Computed values

Calculations on W at the Σ17 (530)[001] symmetric tilt grain boundary in bcc Mo (one solute atom per 0.87 nm²) with GGA-PBEsol (remark: the same calculation in r2SCAN missed its lab check) yield a segregation energy at the preferred site with respect to the substitutional position in bulk Mo (negative = exothermic) of 0.03 eV.